Calculated properties

ligand-elimination step Ru(CH3)* + H* → Ru* + CH4* on Ru(0001) by RPBE//rev-vdW-DF2 (remark: only an estimate, as no saddle converged) → ETS − EIS, with the reactants adsorbed separately as the initial state 0.81 eV
*MoCl4 + *Al → *MoCl3 + *AlCl on Mo(321) by optB88-vdW//rev-vdW-DF2 (remark: the same calculation in rev-vdW-DF2 missed its lab check; the barrier may be too low, as DFT didn't follow the whole path; a reactant or product has no intact minimum) → ETS − EIS, with the reactants adsorbed separately as the initial state 0.68 eV